r2SCAN meta-GGA predicts that SnPtTh in No. 216 has an E_f of -1.2 eV atom⁻¹.
r2SCAN meta-GGA gives Na2S2O7 in No. 2 an E_f of -1.7 eV atom⁻¹. As measured, it has a formation enthalpy of -1938 kJ/mol (298 K).
HSE06 hybrid DFT predicts that ZnInGaP4H4 in I-4 has an E_f of -0.2 eV atom⁻¹.
r2SCAN+U predicts that LiLa7Ni8O32 in No. 1 has an E_f of -1.7 eV atom⁻¹.
r2SCAN meta-GGA predicts that VRh2 in Immm has an E_f of -0.3 eV atom⁻¹.
r2SCAN meta-GGA predicts that Ga4Ti5 in No. 193 has an E_f of -0.5 eV atom⁻¹.
r2SCAN+rVV10 predicts that ordered BeSn0.5Si0.5As2 in No. 17 has an E_f of -0.3 eV atom⁻¹.
r2SCAN meta-GGA gives BaLaAuZnSi2 in P3m1 an E_f of -0.7 eV atom⁻¹.